First-principles data

- ordered Ge2.5Si0.5N4 (Pm, #6): r2SCAN0 calculated smallest direct gap 4.820 eV